{"formula": "BaCu2Si2O7", "sg": "Pnma", "xc": "r²SCAN", "effective mass of holes in the b direction [m_0]": 8.7, "hole effective mass along [001] [m_0]": 9.7, "hole effective mass along [100] [m_0]": 34}
{"formula": "TlMoBr6", "sg": "P-1", "xc": "r2SCAN+U+rVV10", "hole effective mass at 20° from the b axis [m_0]": 3.2, "mh* (4° from c) [m_0]": 5.4, "hole effective mass at 17 degrees from the direction perpendicular to the bc plane [m_0]": 7.3}
{"formula": "Sr3GeS4", "sg": "Pmmm", "xc": "r2SCAN+rVV10", "effective mass of holes in the b direction [m_0]": 0.22, "hole effective mass along [100] [m_0]": 2.5, "hole effective mass along [001] [m_0]": 3.9}
{"formula": "Na5CoF8", "sg": "Cmmm", "xc": "r2SCAN+U", "hole effective mass along [001] [m_0]": 20, "hole effective mass along [100] [m_0]": 26}
{"formula": "La6CrGe2S14", "sg": "P1", "xc": "r²SCAN", "hole effective mass at 24° from [10−1] [m_0]": 32, "hole effective mass at 25 degrees from the direction perpendicular to the bc plane [m_0]": 35, "hole effective mass at 2° from the b axis [m_0]": 39}
{"formula": "C15H9NO2", "sg": "P-1", "xc": "r2SCAN+rVV10", "hole effective mass mh* at 29° from [100] [m_0]": 3.2, "hole effective mass at 20° from [110] [m_0]": 7.8, "m* of holes at 10° from the normal to (001) [m_0]": 45}
{"formula": "Rb2Zn(SeO4)2·6H2O", "sg": "P21/c", "xc": "r²SCAN", "hole effective mass at 13° from [10−1] [m_0]": 4.4, "hole effective mass at 9° from [101] [m_0]": 6.9, "effective mass of holes in the b direction [m_0]": 36}
{"formula": "RaGd2F8", "sg": "C2/m", "xc": "r²SCAN", "hole effective mass mh* at 19° from [100] [m_0]": 2.5, "effective mass of holes in the b direction [m_0]": 5.3, "m* of holes at 19° from the normal to (001) [m_0]": 12}